First-principles data

Calculations on NaCl-type Al0.75Sc0.25N with Lu substituting 4.17% of the cations (stress-free, one quasi-random Al34Sc12Lu2N48 cell) with r2SCAN+rVV10 (remark: not checked against measurements) yield an a-axis lattice parameter of 4.207 Å.
Calculations on layered hexagonal (held flat) Al0.75Sc0.25N with Zr on 18.8% of the cation sites and compensating vacancies on 6.25% of the cation sites (stress-free, one quasi-random Al24Sc12Zr9N48 cell) with DFT-LDA (remark: not checked against measurements) yield an a-axis lattice parameter of 3.473 Å and a lattice constant c of 4.350 Å.
With r2SCAN+rVV10, we obtain for bulk cubic perovskite SrNbO3 (stress-free) (remark: not checked against measurements) a lattice constant a of 4.026 Å.
As measured, IrO2 (P42/mnm) has a = 4.49, c = 3.14 Å (rutile). Calculations on IrO2 (space group P4_2/mnm) with r2SCAN meta-GGA yield an a-axis length of 4.505 Å and a lattice parameter c of 3.177 Å.
With r2SCAN meta-GGA, we obtain for wurtzite GaN with Zn on 4.17% of the cation sites and Zr on 4.17% of the cation sites (stress-free, one quasi-random Ga44Zn2Zr2N48 cell) (remark: not checked against measurements) an a-axis lattice parameter of 3.205 Å and a lattice constant c of 5.200 Å.
With DFT-LDA, we obtain for the RP-type layered perovskite Ba3Ti2O7 ((001) film at 0% biaxial strain, space group Fmm2, the ideal Ruddlesden-Popper cell's axes a ≤ b) (remark: not checked against measurements) a cell length a of 3.947 Å, a b lattice parameter of 3.947 Å, a lattice parameter c of 20.956 Å, a unit-cell volume per formula unit (V/Z) of 163.25 Å3 and a mean bridging-anion bond angle between neighbouring octahedra of 177.6 deg.
With DFT-LDA, we obtain for anatase TiO2 with 2 Sc for Ti and 2 interstitial Li in 8 formula units (lowest arrangement found, stress-free, space group C2/m, the ideal anatase cell's axes a ≤ b) (remark: not checked against measurements; functionals give different space groups) a cell length a of 3.845 Å, a b lattice parameter of 3.872 Å, a lattice parameter c of 9.403 Å, a unit-cell volume per formula unit (V/Z) of 35.01 Å3 and a maximum deviation of the cell angles from 90° of 0.6 deg.
With r2SCAN+rVV10, we obtain for rutile TiO2 with 1 Ti replaced by Mg and 1 oxygen vacancy in a supercell of 8 formula units (lowest arrangement found, (110) film at 0% biaxial strain, space group Cm, the ideal rutile cell's axes a ≤ b) (remark: not checked against measurements; for one orientation of the dopants) a cell length a of 4.599 Å, a b lattice parameter of 4.599 Å, a lattice parameter c of 2.982 Å, a unit-cell volume per formula unit (V/Z) of 31.53 Å3 and a maximum deviation of the cell angles from 90° of 1.5 deg.
Calculations on anatase TiO2 with 3 Hf for Ti in 8 formula units (one quasi-random cell, stress-free, space group P2, the ideal anatase cell's axes a ≤ b) with r2SCAN+rVV10 (remark: not checked against measurements) yield a cell length a of 3.849 Å, a b lattice parameter of 3.849 Å, a lattice parameter c of 9.953 Å, a unit-cell volume per formula unit (V/Z) of 36.87 Å3 and a maximum deviation of the cell angles from 90° of 0.1 deg.
Calculations on layered hexagonal (held flat) Al0.75Sc0.25N with In on 16.7% of the cation sites (stress-free, one quasi-random Al28Sc12In8N48 cell) with r2SCAN meta-GGA (remark: not checked against measurements) yield an a-axis lattice parameter of 3.469 Å and a lattice constant c of 4.410 Å.
Calculations on Dy-substituted GaN in the zinc blende structure, with a Dy cation site fraction of 33.3% (stress-free, one quasi-random Ga32Dy16N48 cell) with DFT-LDA (remark: not checked against measurements) yield an a-axis lattice parameter of 4.693 Å.
With r2SCAN+rVV10, we obtain for wurtzite-structure GaN with an overall cation-site Sc fraction of 25% and the dopants filling adjacent cation layers along c in turn (stress-free, Ga36Sc12N48 cell) an a-axis lattice parameter of 3.251 Å and a lattice constant c of 5.266 Å.
With r2SCAN meta-GGA, we obtain for Sc-doped layered hexagonal AlN (8.33% of cation sites, layers held flat) (clamped to the wurtzite phase's (0001) plane at -1% biaxial strain, one quasi-random Al44Sc4N48 cell) (remark: not checked against measurements) an a-axis lattice parameter of 3.114 Å and a lattice constant c of 4.489 Å.
In the lab, MgRh (Pm-3m) shows a = 3.099 Å (CsCl type, 298 K). Calculations on CsCl-type MgRh with DFT (PBEsol) yield an a-axis length of 3.083 Å.
Calculations on Zn-Hf co-doped wurtzite AlN with 8.33% Zn and 8.33% Hf on the cation sites ((0001) film at 0% biaxial strain, one quasi-random Al40Zn4Hf4N48 cell) with DFT-LDA (remark: not checked against measurements) yield an a-axis lattice parameter of 3.143 Å and a lattice constant c of 4.970 Å.
Calculations on Ba-doped rock-salt MgO (4 Ba replacing Mg in 16 formula units) (one quasi-random cell, stress-free, space group P1, pseudocubic axes a ≤ b ≤ c) with r2SCAN+rVV10 (remark: not checked against measurements; the rock-salt cell is probably only metastable; the rock-salt cell is partly reconstructed) yield a cell length a of 4.605 Å, a b lattice parameter of 4.724 Å, a lattice parameter c of 4.799 Å, a unit-cell volume per formula unit (V/Z) of 26.05 Å3 and a maximum deviation of the cell angles from 90° of 2.5 deg.
With DFT (PBEsol), we obtain for Al-doped, O-deficient anatase TiO2 (4 Al_Ti + 2 V_O in 12 f.u.) (lowest arrangement found, stress-free, space group C2/c, the ideal anatase cell's axes a ≤ b) (remark: not checked against measurements) a cell length a of 3.510 Å, a b lattice parameter of 3.862 Å, a lattice parameter c of 9.873 Å, a unit-cell volume per formula unit (V/Z) of 33.27 Å3 and a maximum deviation of the cell angles from 90° of 6.0 deg.
Calculations on Y-doped, O-deficient anatase TiO2 (4 Y_Ti + 2 V_O in 8 f.u.) (lowest arrangement found, stress-free, space group C2/c, the ideal anatase cell's axes a ≤ b) with DFT-LDA (remark: not checked against measurements; the anatase cell is probably only metastable; the anatase cell is partly reconstructed) yield a cell length a of 3.662 Å, a b lattice parameter of 3.938 Å, a lattice parameter c of 10.773 Å, a unit-cell volume per formula unit (V/Z) of 38.65 Å3 and a maximum deviation of the cell angles from 90° of 5.7 deg.
With HSE06 hybrid DFT, we obtain for Lu/Ta co-substituted Pca2₁ Hf0.5Zr0.5O2 (Lu on 6.25% of cation sites, Ta on 6.25% of cation sites) (stress-free, one quasi-random Hf14Zr14Lu2Ta2O64 cell) (remark: not checked against measurements) an a-axis lattice parameter of 5.258 Å, a unit-cell parameter b of 5.049 Å and a lattice constant c of 5.076 Å.
With DFT (PBEsol), we obtain for zinc blende GaN with B on 8.33% of the cation sites (stress-free, one quasi-random Ga44B4N48 cell) (remark: not checked against measurements) an a-axis lattice parameter of 4.424 Å.
With DFT-LDA, we obtain for In/Nb co-substituted Pca2₁ HfO2 (In on 6.25% of cation sites, Nb on 6.25% of cation sites) (stress-free, one quasi-random Hf28In2Nb2O64 cell) (remark: not checked against measurements) an a-axis lattice parameter of 5.184 Å, a unit-cell parameter b of 4.974 Å and a lattice constant c of 5.000 Å.
With DFT-LDA, we obtain for perovskite BaTiO3 with 1 N for O and 1 F for O in 8 formula units (lowest arrangement found, stress-free, space group Cm, pseudocubic axes a ≤ b ≤ c) (remark: not checked against measurements) a cell length a of 3.926 Å, a b lattice parameter of 3.926 Å, a lattice parameter c of 4.018 Å, a unit-cell volume per formula unit (V/Z) of 61.92 Å3 and a mean bridging-anion bond angle between neighbouring octahedra of 175.0 deg.
Calculations on layered hexagonal (held flat) AlN with Y on 8.33% of the cation sites, with the dopants confined to every second basal plane (stress-free, Al44Y4N48 cell) with DFT-LDA (remark: not checked against measurements) yield an a-axis lattice parameter of 3.327 Å and a lattice constant c of 4.231 Å.
Calculations on wz-GaN with a cation-site B concentration of 4.17% ((0001) film at -2% biaxial strain, one quasi-random Ga46B2N48 cell) with DFT (PBEsol) (remark: not checked against measurements) yield an a-axis lattice parameter of 3.093 Å and a lattice constant c of 5.195 Å.
With r2SCAN meta-GGA, we obtain for TaRuTe4 (space group Pmn21) (axes a < b < c) (remark: without dispersion, so weakly bound layers or chains may lie too far apart) an a-axis length of 3.739 Å, a b-axis lattice constant of 12.567 Å and a lattice parameter c of 13.899 Å.
With RPBE, we obtain for AuAl (space group P21/m) an a-axis length of 6.4464 Å, a b-axis lattice constant of 3.4502 Å and a lattice parameter c of 6.4727 Å.
Calculations on wz-GaN with a cation-site Dy concentration of 25% (stress-free, one quasi-random Ga36Dy12N48 cell) with r2SCAN meta-GGA (remark: not checked against measurements) yield an a-axis lattice parameter of 3.347 Å and a lattice constant c of 5.296 Å.
With DFT-LDA, we obtain for Gd-doped layered hexagonal Al0.83Sc0.17N (8.33% of cation sites, layers held flat) (stress-free, one quasi-random Al36Sc8Gd4N48 cell) (remark: not checked against measurements) an a-axis lattice parameter of 3.402 Å and a lattice constant c of 4.284 Å.
With DFT-LDA, we obtain for polar orthorhombic (Pca21) HfO2 with Sr on 6.25% of the cation sites and compensating vacancies on 3.12% of the O sites ((111) film at -2% biaxial strain, one quasi-random Hf30Sr2O62 cell) (remark: not checked against measurements) an a-axis lattice parameter of 5.169 Å, a unit-cell parameter b of 4.955 Å and a lattice constant c of 5.027 Å.
Calculations on a (100) superlattice of rutile TiO2 and HfO2 (3 and 3 cation planes in turn, stress-free, space group P2, the ideal rutile cell's axes) with DFT-LDA (remark: not checked against measurements) yield a cell length a of 4.673 Å, a b lattice parameter of 4.656 Å, a lattice parameter c of 3.094 Å, a unit-cell volume per formula unit (V/Z) of 33.67 Å3 and a maximum deviation of the cell angles from 90° of 0.3 deg.
With DFT-LDA, we obtain for polar orthorhombic (Pca21) HfO2 with Sc on 12.5% of the cation sites and compensating vacancies on 3.12% of the O sites ((001) film at -2% biaxial strain, one quasi-random Hf28Sc4O62 cell) (remark: not checked against measurements) an a-axis lattice parameter of 5.051 Å, a unit-cell parameter b of 4.887 Å and a lattice constant c of 5.079 Å.
With DFT (PBEsol), we obtain for layered hexagonal (held flat) Al0.75Sc0.25N with B on 4.17% of the cation sites (stress-free, one quasi-random Al34Sc12B2N48 cell) (remark: not checked against measurements) an a-axis lattice parameter of 3.358 Å and a lattice constant c of 4.297 Å.